First-principles data

| compound | symmetry | case | method | remark | result |
|---|---|---|---|---|---|
| K2AgBi | No. 63 | neutral Bi vacancy (VBi), periodic cell with 32 atoms | PBE | doubtful: the moment doesn't fit the electron count, so bands are partly filled on this k-mesh | net spin moment of the cell 0.732 μB; largest spin moment on one atom 0.015 μB |
| CdSnO3 | No. 155 | neutral Sn vacancy (VSn), periodic cell with 30 atoms | rVV10 | - | net spin moment of the cell 4 μB; largest spin moment on one atom 0.443 μB |
| CuNi2O4 | No. 227 | neutral Cu vacancy (VCu), periodic cell with 28 atoms | PBEsol | doubtful | net spin moment of the cell 0.015 μB |
| InGa3Se2S2 | No. 156 | S-site As (AsS) (next to 3 In), substituted fraction x = 1/8 | PBE+D3(BJ) | doubtful | net spin moment of the cell 0.222 μB; largest spin moment on one atom 0.064 μB |
| Ti3Co3Ge2Si | P-62m | As substituting for Ge, 16.7% As | PBEsol | doubtful | net spin moment of the cell 0.065 μB; largest spin moment on one atom 0.008 μB |
| HfTiO4 | No. 18 | neutral Hf vacancy (VHf), periodic cell with 24 atoms | SCAN | - | net spin moment of the cell 4 μB; largest spin moment on one atom 0.642 μB |
| BiSbSe3 | - | Se-site As (AsSe) (next to 3 Sb) in a sheet, substituted fraction x = 1/21 | PBEsol | doubtful: the moment doesn't fit the electron count, so bands are partly filled on this k-mesh | net spin moment of the cell 0.861 μB; largest spin moment on one atom 0.060 μB |
| Zn2VAsO7 | No. 8 | O-site N (N_O) (site 3 of 5), substituted fraction x = 1/21 | PBEsol | - | net spin moment of the cell 1 μB; largest spin moment on one atom 0.495 μB |
| SiSe2 | No. 14 | Se-site Cl (ClSe) (site 1 of 4), 3.12% Cl-doped | PBE+D3 | - | net spin moment of the cell 1 μB; largest spin moment on one atom 0.605 μB |
| YGaN2 | P-4m2 | neutral Y vacancy, 32-atom cell | PBEsol | - | net spin moment of the cell 3 μB; largest spin moment on one atom 0.411 μB |
| ScAlN2 | No. 156 | N-site O (ON) (next to 3 Al and 1 Sc), substituted fraction x = 1/18 | PBEsol | doubtful | net spin moment of the cell 0.480 μB; largest spin moment on one atom 0.040 μB |
| GeBi2Te4 | - | neutral Bi on the Te site (BiTe) (next to 3 Ge) in a sheet, supercell of 28 atoms at an in-plane biaxial strain of +1% | vdW-DF-C09 | doubtful | net spin moment of the cell 0.266 μB; largest spin moment on one atom 0.064 μB |
| graphite (C) | No. 194 | substitutional P (PC) (site 1 of 2), substituted fraction x = 1/48 | AM05 | doubtful | net spin moment of the cell 0.256 μB; largest spin moment on one atom 0.029 μB |
| Ni2TiO4 | Fd-3m | Al substituting for Ti, 25% Al | PBE | - | net spin moment of the cell 15 μB; largest spin moment on one atom 1.480 μB |
| GeSi5N8 | No. 6 | N-site C (CN) (site 6 of 8), substituted fraction x = 1/16 | PBEsol | - | net spin moment of the cell 1 μB; largest spin moment on one atom 0.341 μB |
| HfTiS3Se | No. 156 | neutral Se vacancy (VSe), periodic cell with 24 atoms | PBE | doubtful: the moment doesn't fit the electron count, so bands are partly filled on this k-mesh | net spin moment of the cell 1.128 μB; largest spin moment on one atom 0.414 μB |
| spinel MgGa2O4 | Fd-3m | neutral Ga vacancy, 28-atom cell | PBE | - | net spin moment of the cell 2.999 μB; largest spin moment on one atom 0.379 μB |
| K4HgP2 | No. 166 | K-site Ba (BaK) (9-fold site), doped with 6.25% barium and biaxially strained by +0.8% in the (0001) plane | PBEsol | doubtful: the moment doesn't fit the electron count, so bands are partly filled on this k-mesh | net spin moment of the cell 0.750 μB; largest spin moment on one atom 0.018 μB |
| Al2B3N5 | C2 | neutral N vacancy (site 2 of 3), 30-atom cell | PBEsol | - | net spin moment of the cell 1 μB; largest spin moment on one atom 0.073 μB |
| CaCd2P2 | No. 164 | Cd-site Al (AlCd), substituted fraction x = 1/12 | HSE03 | doubtful | net spin moment of the cell 0.500 μB; largest spin moment on one atom 0.022 μB |
| GeSiO4 | No. 65 | neutral Si vacancy (VSi), periodic cell with 24 atoms | r2SCAN | - | net spin moment of the cell 3.968 μB; largest spin moment on one atom 0.483 μB |
| ZrSe2 | No. 164 | Se-site Sb (SbSe), (0001)-oriented, in-plane biaxial strain of +0.75%, 1 of 18 sites doped | PBE | doubtful | net spin moment of the cell 0.171 μB; largest spin moment on one atom 0.029 μB |
| Sn3GeO8 | No. 71 | O-site N (NO) (site 3 of 3), substituted fraction x = 1/16 | PBEsol | doubtful | net spin moment of the cell 1 μB; largest spin moment on one atom 0.296 μB |
| HfZrS3Se | No. 156 | Se-site Sb (SbSe) (next to 3 Hf), substituted fraction x = 1/6 | PBE+D3(BJ) | doubtful: the moment doesn't fit the electron count, so bands are partly filled on this k-mesh | net spin moment of the cell 0.750 μB; largest spin moment on one atom 0.140 μB |
| HAlO2 | Pa-3 | P substituting for O, 1 in 16 | r2SCAN | - | net spin moment of the cell 1 μB; largest spin moment on one atom 0.184 μB |
| monoclinic GaAlO3 | - | O-site N (NO) (next to 3 Al and 1 Ga), 16.7% N-doped | PBEsol+D3(BJ) | - | net spin moment of the cell 1 μB; largest spin moment on one atom 0.568 μB |
| trigonal Se | No. 154 | substitutional Sb (SbSe), substituted fraction x = 1/27 | r2SCAN+rVV10 | doubtful | net spin moment of the cell 0.000 μB; largest spin moment on one atom 0.000 μB |
| NiAs-type MgTe | No. 194 | Te-site Bi (BiTe), substituted fraction x = 1/24 | PBEsol | doubtful | net spin moment of the cell 0.256 μB; largest spin moment on one atom 0.043 μB |
| Ca2PbO4 | No. 55 | neutral Pb vacancy (VPb), periodic cell with 28 atoms | PBEsol+U+D3 | - | net spin moment of the cell 4 μB; largest spin moment on one atom 0.710 μB |
| Sb2S3 | - | S-site I (IS) (6-fold site) in a sheet, in-plane strain εxx = εyy = -0.5%, 16.7% I | LDA | doubtful | net spin moment of the cell 0.185 μB; largest spin moment on one atom 0.030 μB |
| Ba2AlTaO6 | No. 123 | Al-site Sn (SnAl), substituted fraction x = 1/4 | PBE | doubtful | net spin moment of the cell 0.110 μB; largest spin moment on one atom 0.022 μB |
| W3MoSe6Te2 | No. 25 | Se-site P (PSe) (site 3 of 3), substituted fraction x = 1/12 | PBE+D3(BJ) | doubtful | net spin moment of the cell 0.241 μB; largest spin moment on one atom 0.043 μB |